At the r2SCAN level, CeCo2P4 in #139 shows a largest atomic moment of 0.98 μB, a magnetisation of 0.00 T, a size of the spin polarisation at Fermi level of 0.0 % and a lead of parallel spins over the best other order of -104 meV per magnetic atom.